DFT results

H-terminated GaN(0001)-(2×2) with N adatoms, reaction GaCH3(g) → GaCH3* (adsorption of a growth species), 1.05 nm² slab cell
functional: rev-vdW-DF2//r2SCAN+rVV10
remark: not checked against measurements; a bond of the slab itself opens
adsorption energy (negative if bound): -2.09 eV

ZrO2 (Pca21), B on Zr's site
functional: HSE06
distance from the B atom to its nearest neighbour, O (charge +3): 1.35 Å
displacement of the B atom from the lattice site (charge +3): 1.23 Å
distance from the B atom to its nearest neighbour, O (charge +2): 1.42 Å
displacement of the B atom from the lattice site (charge +2): 1.15 Å
distance from the B atom to its nearest neighbour, O (charge +1): 1.47 Å
displacement of the B atom from the lattice site (charge +1): 1.00 Å

clean Mo(110), O atom (bonded to C and Si, and to Mo of the surface; one of 2 alike) of intact adsorbed Si(OEt)4, 0.89 nm⁻² coverage
functional: PBEsol ΔSCF on r2SCAN+rVV10 geometries
remark: its lab check passed, but had no case like this; partly dissociated, with a bond stretched by over 18%
core-level O 1s binding energy (from the Fermi level, calibrated to one measured line): 532.08 eV

silicon(IV) oxide (P3121), alpha-quartz form, loaded perpendicular to (11-20), transverse cell dimensions held constant
functional: RPBE
true tensile stress (at 24% tensile strain): 35.9 GPa
true tensile stress (at 25.5% tensile strain): 36.4 GPa

aqueous conversion of [WO2(C6H5O7)(OH)]²⁻ (distorted octahedral, singlet, ligand bound by 1 alcohol O and 2 carboxyl O, protonated at carboxyl O) to [WO2(C6H5O7)(OH)(H2O)]²⁻ (octahedral, singlet, ligand bound by 1 alcohol O and 1 carboxyl O, protonated at carboxyl O), balanced by liquid water; ligand, in any protonation state: citrate
functional: r2SCAN-D4/SMD//B3LYP-D4 with no outer waters
remark: not checked against measurements
standard Gibbs energy change at 25 °C: 26.2 kJ/mol

La-doped wurtzite GaN with La on 33.3% of cation sites, (0001) film, biaxial strain ε = -2%, one quasi-random cation arrangement in a Ga32La16N48 cell
functional: r2SCAN+rVV10
density: 6.441 g/cm³
effective polar phonon frequency (perpendicular to c): 372 cm-1
effective polar phonon frequency (along c): 358 cm-1

the gas-phase reaction cyclo[C(CH(CH3)2)CH2CH2C(CH3)CHCH] → cyclo[C(C(CH2)(CH3))CH2CH2C(CH3)CHCH] + H2
functional: PBE0-D3(BJ)
remark: not checked against measurements
reaction enthalpy at 298 K: 115.3 kJ/mol
reaction entropy at 298 K and 1 bar: 122 J/(mol K)

HfF4(100) surface, reaction Hf(CH3)4* → Hf vacancy + Hf(CH3)4(g) at a top Hf atom (originally bonded to 6 F), lateral cell area of 1.52 nm²
functional: HSE06-D3(BJ)//r2SCAN+rVV10
remark: not checked against measurements
desorption energy of the etch product: 2.01 eV

the gas-phase reaction AlEt3(PH3) → AlEt3 + PH3
functional: PBE0-D3(BJ)
Al-P distance to the leaving ligand in the reactant: 2.585 Å
total Wiberg-Mayer bond order to the leaving ligand: 0.47
relaxed force constant of the bond that breaks: 43 N/m
Bader charge on the leaving ligand in the reactant: 0.03 e
electronic dissociation energy to unrelaxed fragments: 74 kJ/mol

zincite (zinc monoxide), Er_Zn, direction-averaged, q = +1, n_def = 1e20 cm⁻³, carrier-phonon scattering not included
functional: r2SCAN + T-matrix and Boltzmann transport
remark: this method missed its lab check on dopants that give free carriers; the defect's scattering is probably a little low
lattice thermal conductivity at 300 K (with only the defect's force-constant change): 33.5 W/(m K)

aqueous reaction between HF and Si(OH)3-CH2SiH3 (a cluster analogue of SiC or SiCO) that breaks the Si–C linkage, explicit solvation by 3 extra waters, 1 molar etchant, dissociative channel
functional: PBE0-D3(BJ)/SMD//B3LYP-D4
remark: this method missed its lab check
Gibbs energy of the reactant complex relative to the separated reactants (25 °C): 11.7 kJ/mol
Gibbs energy of the first transition state relative to the separated reactants (H transfer, 25 °C): 148.8 kJ/mol
Gibbs energy of the first intermediate relative to the separated reactants (with the bond whole, 25 °C): 148.7 kJ/mol
Gibbs energy of the second intermediate relative to the separated reactants (with the bond broken and nothing in its place, 25 °C): 110.8 kJ/mol
Gibbs energy of the product complex relative to the separated reactants (25 °C): -74.6 kJ/mol

amorphous InGaZnO4 (a-InGaZnO4), O atom (of a hydroxyl; neighbours Ga at 1.86 Å (which has 5 O), In at 2.17 Å (6 O); H at 1.035 Å; 1.03 Å from the defect) at interstitial H (charge +1; as a hydroxyl; nearest metals Ga at 2.3 Å, Zn at 2.6 Å, In at 2.8 Å, In at 2.9 Å and In at 3.0 Å)
functional: HSE06 on r2SCAN geometries
remark: such values missed their lab check; a learned potential made the glass; includes a lasting rearrangement of the glass; the sign means little, as η is near 1
quadrupole coupling C_Q of ¹⁷O: 3.80 MHz
field-gradient asymmetry η: 0.80

SiH2I adsorbed on Si-terminated PtSi(011) (axes b < a < c) precovered with 6.3 Cl per nm², simulation cell of 1.58 nm² in the surface plane
functional: rev-vdW-DF2
remark: this method missed its lab check on clean surfaces
formation energy (against SiH4(g), HI(g) and H2(g)): -0.87 eV
change in adsorption energy from the clean surface (positive if weaker): 0.92 eV

hafnium zirconate (Pc), H_i, polar orthorhombic phase, Hf and Zr in alternate (001) planes, charge 0, spin 1/2, about C1 symmetry, nucleus: O with 1 H at 1.01 Å, 2 Hf at 2.14 to 2.31 Å and 1 Zr at 2.27 Å, 3.39 Å from the atom with the most spin
functional: HSE06
remark: this charge is never the stable one
isotropic ¹⁷O hyperfine coupling a: -83.9 MHz
axial ¹⁷O hyperfine coupling b (A∥ = a + 2b): -10.8 MHz
quadrupole coupling eQVzz/h of ¹⁷O: -5.84 MHz
field-gradient asymmetry η: 0.17
net spin on the atom (in its Voronoi cell): 0.068 electrons
net s spin on the atom (in its PAW sphere): 0.009 electrons

corundum (aluminum(III) oxide), (V_O–V_O) defect complex, charge -1, spin 1/2, about Ci symmetry, nucleus: O with 4 Al at 1.84 to 1.99 Å, 3.97 Å from the atom with the most spin, mean of 2 alike
functional: r2SCAN on HSE06 geometries
remark: in a test radical the isotropic part was over 25% off the all-electron value
isotropic ¹⁷O hyperfine coupling a: -45.3 MHz
axial ¹⁷O hyperfine coupling b (A∥ = a + 2b): -3.04 MHz

substitutional N_O at the 180° domain boundary on (100) in tetragonal BaTiO3, a and b fixed to the SrTiO3 lattice, q = -1, defect site (0.5, 0.5, 0) in the paraelectric reference cell, 65 Å² of wall per defect, wall kept planar as it moves
functional: r2SCAN+rVV10
remark: not checked against measurements; uncorrected for its images' field, which can attract the wall
barrier for the wall to step through the defect (easier direction): 0.263 eV
barrier for the wall to step through the defect (harder direction): 0.263 eV
highest overall climb for the wall to pass the defect (easier direction): 0.304 eV
highest overall climb for the wall to pass the defect (harder direction): 0.305 eV

one N atom replacing one O atom in amorphous In-Ga-Zn oxide (In:Ga:Zn atomic ratio 2:1:1), avg. over sites
functional: HISS
remark: a learned potential made the glass; not checked against measurements, and a related check on crystals missed
reaction energy of filling the O vacancy (negative if favourable) (from ½N2, charge 0 when empty and -1 when filled, Fermi level at the conduction band minimum): -0.16 eV
reaction energy of filling the O vacancy (negative if favourable) (from ½N2, charge +2 when empty and -1 when filled, Fermi level at the conduction band minimum): -0.91 eV

W(110) with 0.9 Br per nm² on its terrace, etch step *W + *Br → WBr(g) (the W is an adatom, and takes Br from the terrace), 1.13 nm² cell
functional: r2SCAN+rVV10
zero-point correction to the activation barrier: -0.01 eV

vanadium(III) nitride (P-6m2), copper diffusing by the vacancy mechanism, on the V sublattice, in a pair with one V vacancy
functional: optB86b-vdW on r2SCAN geometries
remark: not checked against measurements; a structure wasn't relaxed in its final electronic state; activation energies built on it missed their lab check
migration barrier (within the (001) plane): 2.33 eV
upper bound on the migration barrier (in all three dimensions): 3.05 eV
top of the highest hop in which the guest moves (above the lowest guest-vacancy pair): 1.30 eV

anatase cell of 8 TiO2 units with Be occupying 1 of the Ti sites and 1 of the interstitial sites, space group P1, fully optimized lattice, most stable atomic arrangement found
functional: r2SCAN+rVV10
remark: not checked against measurements
share of O in the valence band edge: 0.95
share of Ti in the valence band edge: 0.05
share of Ti in the conduction band edge: 0.98

gas-phase reaction Hf(NMe2)3(iPr-amd) → Hf(NMe2)3 + iPr-amd, iPr-amd: N,N'-diisopropylacetamidinato
functional: a collision-limit estimate on PBE0-D3(BJ)
remark: not checked against measurements
log10 of an upper bound on the high-pressure rate constant in s⁻¹ (200 °C): -29.5
log10 of an upper bound on the high-pressure rate constant in s⁻¹ (300 °C): -20.6
log10 of an upper bound on the high-pressure rate constant in s⁻¹ (400 °C): -14.4

polar orthorhombic (Pca21) ZrO2 with Sc on 3.12% of the cation sites and Nb on 3.12% of the cation sites, stress-free, one quasi-random Zr30ScNbO64 cell, uniform polarization reversal with oxygen crossing the cation planes, through Pbcm
functional: r²SCAN
remark: not checked against measurements
switching barrier: 140.6 meV per formula unit
energy of the reversed state relative to the start, with the dopants left in place: -0.3 meV per formula unit
spontaneous polarization (half the charge switched along c): 68.2 μC/cm²

isolated neutral Ar–Pb atom pair, lowest-energy electronic solution found, vs. two non-interacting atoms
functional: scalar-relativistic PBE0
remark: not checked against measurements
interaction energy (0.3 Å apart): 8546.4 eV
interaction energy (0.35 Å apart): 5771.5 eV
interaction energy (0.4 Å apart): 4009.2 eV
interaction energy (0.45 Å apart): 2855.1 eV
interaction energy (0.5 Å apart): 2087.7 eV
interaction energy (0.6 Å apart): 1196.2 eV

gaseous SiH4, name: silane
functional: ωB97X-D3(BJ)
Hirshfeld charge on the Si atom: 0.28 e
Hirshfeld charge on each H atom: -0.07 e